Al₄CuMgO₈ (No. 216) (uniaxial [001] strain of -1%) was studied in PBEsol, where its volumetric mass density equals 4.059 g/cm³, its avg. NN distance rNN equals 1.915 Å, its smallest first-neighbour distance of aluminum equals 1.904 Å, its longest Al–neighbour distance in the first coordination sphere equals 1.927 Å and its average strain perpendicular to the loading direction equals 0.414 %.

InCl (Cmcm) was studied in r²SCAN, where its volumetric mass density equals 4.242 g/cm³, its avg. NN distance rNN equals 2.819 Å, its length of lattice vector a equals 4.291 Å, its unit-cell edge length c equals 4.445 Å and its mean Cl-site bond distance (CN = 5) equals 3.084 Å. In the lab, it shows a density of 4.07 g/cm³ (α (red, orthorhombic)).

VMn5Co4 (P4/mmm) was studied in PBEsol (remark: doubtful), where its volumetric mass density equals 8.345 g/cm³, its avg. NN distance rNN equals 2.434 Å, its length of lattice vector a equals 2.831 Å, its unit-cell edge length c equals 13.94 Å and its average distance from the Mn site to its first coordination shell equals 2.527 Å.

Within PBEsol, HfGeSiN₄ (No. 8) is found to have a volumetric mass density of 7.432 g/cm³, an avg. NN distance rNN of 1.871 Å, a length of lattice vector a of 10.34 Å, a cell parameter along the b axis of 5.949 Å, a unit-cell edge length c of 5.873 Å and a cell angle beta (conventional cell) of 124.0 deg.